{"compound": "orthorhombic Cu2O3Si", "space_group": "Cmc21, orthorhombic", "method": "Boltzmann equation in r²SCAN", "share of the lattice thermal conductivity that is tunnelling between modes at 300 K by the Boltzmann equation in r2SCAN [%]": 9.52, "ratio of the best direction's lattice thermal conductivity to the worst's at 300 K by the Boltzmann equation in r2SCAN": 1.67, "lattice thermal conductivity in its worst direction at 300 K by the Boltzmann equation in r2SCAN [W/(m K)]": 2.83, "mean width of the phonons, as a share of their frequency, in r2SCAN at 300 K [%]": 2.8, "mean lattice thermal conductivity in r2SCAN at 300 K [W/(m K)]": 3.72}
{"compound": "ZnSb2O6", "space_group": "P42/mnm", "system": "(110) surface", "method": "r2SCAN", "ionization potential [eV]": 7.59}
{"compound": "cubic Cu2LiSi", "space_group": "Fm-3m, cubic", "system": "(210) facet", "method": "r2SCAN", "work function [eV]": 3.94}
{"compound": "monoclinic Na5Pb", "space_group": "C2/m, monoclinic", "method": "r2SCAN", "density [g/cm³]": 2.84, "energy above competing phases [meV/atom]": 40, "cohesive energy [eV/atom]": 1.50, "states at Fermi level [per eV per atom]": 0.39}